CsClF(110) slab (space group I4/mmm), 6.0 Å thick | r2SCAN+SOC | ionization potential 6.22 eV
Rb4BeP2 (space group R-3m) | mBEEF | theoretical band gap 1.59 eV
MgZnIn$_{4}$Si$_{2}$N$_{8}$ (space group Amm2) | SevenNet-l3i5 (machine-learned potential) | shear modulus (Hill average) 69.16 GPa | Young's modulus (Hill average) 179.8 GPa | highest zone-centre vibration of the computed cell 752.3 cm⁻¹ | energy of mixing from MgIn2SiN4 and ZnIn2SiN4 in the I-42m structure -0.311 meV/atom | Poisson's ratio (Hill average) 0.300 | longitudinal speed of sound in a polycrystal 6.560 km/s
intermetallic Ta$_{2}$Cr(001) slab (space group I4/mmm), 14.5 Å thick | PBEsol | density of states within about 0.2 eV of the Fermi level 0.911 states/eV per atom
yttrium scandium telluride (YScTe) (space group P4/nmm) | PBEsol | lowest optical phonon at the zone centre (negative if imaginary) 84.65 cm⁻¹
intermetallic Ni$_{7}$Zn$_{3}$(010) slab (space group C2/m), 3.6 Å thick | HISS | theoretical band gap 0.00 eV
LaAuGa6 (space group P4/mmm) | PET-OMAD-S (machine-learned potential) | energy of formation -0.38 eV per atom
ordered Hf$_{0.8}$Zr$_{0.2}$C(110) slab (space group I4/mmm), 6.9 Å thick | PBEsol | work function 3.97 eV
MgZrIrIn (space group F-43m), (110) surface, 9.3 Å film | TPSS | work function 3.72 eV
Sr$_{2}$ScSbO$_{6}$ (space group I4/m), Sb$_{\mathrm{Sr}}^{0}$, relative to the pure elements, supercell of 30 atoms | r2SCAN | defect formation energy 7.16 eV
potassium tin hydride (KSnH) (space group Ama2), (100) surface, 11.7 Å thick | TASK | ionization potential 2.56 eV
tantalum diboride(100) slab (space group I4$_{1}$/amd), 6.4 Å thick | HSE06 | theoretical band gap 0.00 eV [measured: bulk TaB2 (phase not stated): band gap = 0 eV (metallic, no gap)]
scandium indium gallium nitride (ScIn$_{2}$GaN$_{4}$) (space group C2/m), (010) surface, 6.4 Å thick | HSE06 | ionization potential 4.99 eV
TiPt2Cu (space group P4/mmm), (110) surface, 9.1 Å film | EAM (force field) | surface energy 1.71 J/m²
InAl$_{2}$BAs$_{4}$(11$\bar{2}$0) slab (space group R3m), 5.9 Å thick | HSE06 | electron affinity 4.40 eV
scandium rhodium germanide (Sc$_{6}$Rh$_{5}$Ge) (space group Immm), (001) surface, 13.7 Å thick | PBEsol | density of states within about 0.2 eV of the Fermi level 0.563 states/eV per atom
InGa2BAs4 (space group R3m), (11-20) surface, 3.9 Å film | HSE03 | electron affinity 3.53 eV
ordered ZnS$_{0.25}$Te$_{0.75}$ (space group Amm2), V$_{\mathrm{S}}^{0}$, cell size N$_{atoms}$ = 32 | DD-RSH-CAM | theoretical widest gap near the Fermi level 2.074 eV | theoretical gap between filled and empty levels 2.074 eV
purple plague (AuAl2) (space group Fm-3m), Pb substituting for Al, 1 in 16 | LDA (remark: doubtful: it includes the strain energy of another functional's geometry) | substitution energy 1.63 eV
AgCu$_{2}$PS$_{4}$ (space group Pmn2$_{1}$), Pb$_{\mathrm{Ag}}$, site fraction 1/4 | LDA | theoretical widest gap near the Fermi level 0.672 eV | theoretical gap between filled and empty levels 0.000 eV
PtCoAl3 (space group P21/m) | PET-OMat-S (machine-learned potential) | shear modulus (Hill average) 68.15 GPa | Young's modulus (Hill average) 176.0 GPa | highest zone-centre vibration of the computed cell 371.6 cm⁻¹ | Poisson's ratio (Hill average) 0.291 | longitudinal speed of sound in a polycrystal 5.587 km/s | transverse speed of sound in a polycrystal 3.032 km/s
Hf$_{3}$Ti$_{3}$Ge$_{2}$Si (space group P31m), V$_{\mathrm{Ti}}^{0}$, relative to the pure elements, supercell of 27 atoms | r2SCAN | defect formation energy 3.24 eV
cesium mercury bismuth fluoride (CsHgBiF$_{6}$) (space group P312) | PET-MAD-S 1.6 (machine-learned potential) | volume 23.4 Å³ per atom
La2CuSi2 (space group C2/m), Sb substituting for Si (3-fold site), 1 in 12 | PET-OMAD-S (machine-learned potential) | substitution energy -0.21 eV
In$_{6}$P$_{5}$As (space group Pmm2), Ru$_{\mathrm{In}}$ (site 4 of 4), site fraction 1/12 | PBEsol (remark: doubtful) | net spin moment of the cell 0.223 μB | largest spin moment on one atom 0.083 μB
gallium tantalate (space group Cmmm), F$_{\mathrm{O}}$ (next to 1 Ga and 2 Ta), site fraction 1/16 | SevenNet-l3i5 (machine-learned potential) | substitution energy -0.16 eV
intermetallic Nb$_{3}$W$_{5}$ (space group Im$\bar{3}$m), V$_{\mathrm{W}}^{0}$ (next to 6 Nb and 2 W), Nb-rich environment, 32 atoms per supercell | HSE06 (remark: doubtful: it includes the strain energy of another functional's geometry) | defect formation energy 3.84 eV
gamma-tellurium dioxide, P$_{\mathrm{O}}$ (next to 1 Te), site fraction 1/16 | r2SCAN+D3(BJ) (remark: doubtful: it includes the strain energy of another functional's geometry) | substitution energy 4.34 eV
Rh2CuGe (space group Fm-3m), Ru substituting for Rh, 1 in 16 | r2SCAN | lattice constant a 5.932 Å | mean distance from the doped site to its 8 nearest neighbours 2.559 Å | change in volume per atom -0.027 %
intermetallic Ca$_{2}$ZnSn (space group P4/mmm), V$_{\mathrm{Ca}}^{0}$, relative to the pure elements, supercell of 32 atoms | SevenNet-l3i5 (machine-learned potential) | defect formation energy 1.57 eV
barium calcium magnesium selenide (BaCa$_{2}$MgSe$_{4}$) (space group Cmcm), Br$_{\mathrm{Se}}$ (next to 4 Ca), site fraction 1/16 | PBEsol | theoretical widest gap near the Fermi level 1.885 eV | theoretical gap between filled and empty levels 0.000 eV
CaB$_{2}$H$_{8}$ (space group P4$_{2}$/m) | PBEsol | lattice constant a 6.537 Å | lattice constant c 4.302 Å [measured: a = 6.947, c = 4.366 Å (β)]